DFT results

Q: What does rev-vdW-DF2//r2SCAN+rVV10 give for the reaction [C6H17NSi2]H* + Hf(NMe2)4 → [C6H17NSi2]Hf(NMe2)3* + HNMe2 (Hf(NMe2)4 = tetrakis(dimethylamido)hafnium) at a full inhibitor layer of hexamethyldisilazane (bound by SiMe3(NHSiMe3) → Si2C6H18N* + ½ H2; 2.0 per nm²) on bare W(110) (1.48 nm² cell) (remark: not checked against measurements)?
A: The apparent barrier (transition state vs. separated reactants) is 0.31 eV, the ΔE‡ (from the adsorbed state) is 0.87 eV, the ΔE, separated reactants → adsorbed products is -0.51 eV and the reaction energy to the fully separated products, referenced to the separated reactants is -0.43 eV.

Q: What does r2SCAN+rVV10 give for the reaction O-H* + Sn(iPr)(NMe2)3 → O-Sn(iPr)(NMe2)2* + HNMe2 (first ligand exchange) on hydroxylated cubic bixbyite In2O3(111) with 3.4 bridging OH groups per nm² (1.78 nm² slab cell)?
A: The TS distance between the H and N atoms that become bonded is 1.26 angstrom, the TS distance between the Sn and O atoms that become bonded is 2.23 angstrom, the TS bond length of the O–H bond that is cleaved is 1.22 angstrom, the TS bond length of the Sn–N bond that is cleaved is 2.16 angstrom and the lower bound on the size of the imaginary frequency along the reaction coordinate at the TS is 478 cm-1.